SiMe3F adsorbed on bare Si(100), with buckled dimers (p(2×2)), coverage 0.85 per nm², reacted: split into SiC3H9 (on Si) and F (on Si), 1 Si-F bond opened by rev-vdW-DF2//r2SCAN+rVV10 (remark: the same calculation in r2SCAN+rVV10 missed its lab check; other products may be lower) -> E<sub>ads</sub> for reactive adsorption from the gas phase (negative if exothermic) -1.93 eV
vacuum-separated HfO<sub>2</sub> (001) slab containing 6 cation layers and constructed from the monoclinic structure (space group P21/c), 2×1 cell, bare, doped with 1 Ti for Hf per 53 Å² cell, dopants in the second cation layer by LDA on r2SCAN+rVV10 geometries (remark: the same calculation in r2SCAN+rVV10 missed its lab check) -> Ti segregation energy relative to the film centre (negative if favourable) -0.133 eV per Ti
ε-Ti2N in P42/mnm by optB88-vdW//rev-vdW-DF2 (remark: not checked against measurements) -> Δ<sub>f</sub>G at T = 200 °C, harmonic, referenced to Ti(s) + N<sub>2</sub>(g) at p(N<sub>2</sub>) = 1 bar -1.262 eV atom⁻¹, Δ<sub>f</sub>G at T = 300 °C, harmonic, referenced to Ti(s) + N<sub>2</sub>(g) at p(N<sub>2</sub>) = 1 bar -1.226 eV atom⁻¹, Δ<sub>f</sub>G at T = 400 °C, harmonic, referenced to Ti(s) + N<sub>2</sub>(g) at p(N<sub>2</sub>) = 1 bar -1.190 eV atom⁻¹
Rh(C2H4)2(acac) adsorbed on Rh(211) precovered with 11.2 B per nm², 1.78 nm² cell, acac: acetylacetonate by rev-vdW-DF2 -> Bader charge on the adsorbate (net) -0.33 e, work function change upon adsorption, ΔΦ -0.80 eV, harmonic ν<sub>max</sub> of the adsorbate 3111 1/cm
ZnP2 in P41212 by RPBE//rev-vdW-DF2 (remark: not checked against measurements) -> ΔG<sub>f</sub>(200 °C) in the harmonic approximation, relative to solid Zn and black P -0.275 eV atom⁻¹, ΔG<sub>f</sub>(300 °C) in the harmonic approximation, relative to solid Zn and black P -0.270 eV atom⁻¹, ΔG<sub>f</sub>(400 °C) in the harmonic approximation, relative to solid Zn and black P -0.265 eV atom⁻¹
Ir on Mo's site in free-standing monolayer 2H-MoSe2 by dielectric-dependent range-separated hybrid r2SCAN (remark: the defect holds the carrier little better than the perfect sheet does; such values missed their lab check) -> charge-state transition level (-/2-) referenced to the VBM 2.62 eV, charge-state transition level (-/2-) under the CBM -0.18 eV, ε(-1/-2) − E<sub>vac</sub> -3.37 eV
AlNi<sub>3</sub> in No. 221, Cl bound to the Al vacancy, Cl adjacent to 12 Ni, relative to the defect-free crystal and gas-phase Cl<sub>2</sub>, pure Al as reservoir for the removed Al by RPBE on rescaled r2SCAN geometries (remark: not checked against measurements; run without spin, though r2SCAN would give the crystal moments) -> dissolution energy neglecting zero-point vibrations 4.21 eV, impurity solution energy after r2SCAN zero-point correction 4.22 eV
hydroxylated monoclinic HfO2(-111), with 2.3 terminal OH and 2.3 bridging OH per nm², band of the O-H stretch of weakly hydrogen-bonded OH bonded to Hf (the lower in wavenumber of 2 such; one mode per cell) at the reacting site after the step O-H* + HfI4 → O-HfI3* + HI, 1.3 nm² cell by PBEsol (remark: such values missed their lab check in r2SCAN+rVV10; the product may have lower forms) -> harmonic frequency 3515 1/cm
Si_Hf at the 180° domain wall on (010) in polar orthorhombic Hf<sub>0.5</sub>Zr<sub>0.5</sub>O<sub>2</sub> (space group Pca2_1), tetragonal distortion pattern retained, polar layers in registry, cations ordered in alternating (001) planes, q = 0, defect at fractional coordinates (0, 0, 0) of the nonpolar parent, 53 Å² of wall per defect, wall migration without O atoms leaving their cation tetrahedra by r2SCAN on r2SCAN+rVV10 geometries (remark: not checked against measurements) -> domain-wall motion barrier without the defect, for the same wall area 0.158 eV
gas-phase reaction e + In(AsH<sub>3</sub>) → In⁺ + AsH<sub>3</sub> + 2e by CCSD(T)//ωB97X-D3(BJ) (remark: not checked against measurements) -> E<sub>th</sub> (thermochemical, 0 K) 5.73 eV
amorphous SiO2 with 4.1 OH per nm², reaction O-H* + Si2H6 → O-SiH3* + SiH4 (first ligand exchange), 1.45 nm² cell by r2SCAN+rVV10 (remark: one patch of a glass that a learned potential made) -> new Si-O bond length in the product 1.64 Å
an isolated pair of neutral Ar and Xe atoms, lowest electronic state found, the interaction energy over the bare nuclei's repulsion by scalar-relativistic r2SCAN (remark: this method missed its lab check on noble gases' repulsion below 80 eV) -> screening function φ(2 Å) 0.00127, screening function φ(2.2 Å) 0.000783, screening function φ(2.4 Å) 0.000467, screening function φ(2.6 Å) 0.000269, screening function φ(2.8 Å) 0.000150, screening function φ(3 Å) 7.96e-05
gaseous IrH2, name: iridium dihydride by binary-encounter-Bethe (BEB) theory on Hartree-Fock orbitals with an ωB97M-V threshold (remark: not checked against measurements; Hartree-Fock's electronic state may differ from DFT's) -> k<sub>iz</sub> (Maxwellian, T<sub>e</sub> = 2 eV) 3.7e-16 m³/s, k<sub>iz</sub> (Maxwellian, T<sub>e</sub> = 3 eV) 2.6e-15 m³/s, k<sub>iz</sub> (Maxwellian, T<sub>e</sub> = 5 eV) 1.5e-14 m³/s, k<sub>iz</sub> (Maxwellian, T<sub>e</sub> = 10 eV) 6.6e-14 m³/s
clean TiN (100) facet, trimethoxy(propyl)silane adsorbed, supercell area of 1.16 nm² by transition-state theory on r2SCAN+rVV10 (remark: not checked against measurements; crowded by its periodic images) -> Arrhenius E<sub>a</sub> for molecular desorption at 250 °C 2.23 eV, log10 of the prefactor of molecular desorption in s⁻¹ at 250 °C 22.5, log10(k<sub>des</sub>/s⁻¹) for molecular desorption at 150 °C -4.1, log10(k<sub>des</sub>/s⁻¹) for molecular desorption at 250 °C 1.0, log10(k<sub>des</sub>/s⁻¹) for molecular desorption at 350 °C 4.4, log10(k<sub>des</sub>/s⁻¹) for molecular desorption at 450 °C 6.9
α-quartz GeO2 in P3121, Mg on Ge's site by r2SCAN (remark: this charge state isn't settled) -> on-site magnetic moment of Mg in the +3 charge state, integrated over the PAW sphere 0.00 μB
TiF<sub>3</sub> on the silicon-terminated (021) surface of C49-phase TiSi<sub>2</sub> (lattice parameters a < c < b) by r2SCAN+rVV10//rev-vdW-DF2 (remark: the same calculation in rev-vdW-DF2 missed its lab check; the surface itself rearranges) -> E<sub>ad</sub> (negative = bound) -2.58 eV, formation energy, ΔE<sub>form</sub>, using solid Ti, HF gas and H<sub>2</sub> gas as references -6.05 eV